r2SCAN meta-GGA gives a S–S defect pair (S_Si–S_Si) in diamond cubic Si [Fd-3m] (total spin moment of 1 μB in the +1 charge state and 0 μB in the 0 charge state) (remark: depends on the cell's size; such energies were too low in their lab check) a vertical photoluminescence energy for electron capture at charge +1 of 0.08 eV, a vertical defect-to-conduction-band transition energy, initial charge 0 of 0.11 eV, a vertical transition energy for radiative hole capture, initial charge state 0 of 0.67 eV and an E_abs for hole photoemission to the valence band from q = +1 (vertical) of 0.69 eV. HISS gives a Mg–Ti defect pair (Mg_Hf–Ti_Hf) in monoclinic HfO2 [P2_1/c] (net spin moment: 0 μB for charge 0, 1 μB for charge -1, metastable defect configuration for charge -1) (remark: one charge is never the lowest (negative U); the host also self-traps holes; such values missed their lab check) a vertical transition energy for radiative hole capture, initial charge state -1 of 2.68 eV and an E_abs for hole photoemission to the valence band from q = 0 (vertical) of 5.18 eV. DD-r²SCAN gives Ti on Hf's site in HfZrO4 [Pc] (net spin 0 μB at charge 0 and 1 μB at charge -1) (remark: such values missed their lab check) a vertical photoluminescence energy for electron capture at charge 0 of 1.20 eV and a vertical defect-to-conduction-band transition energy, initial charge -1 of 3.46 eV.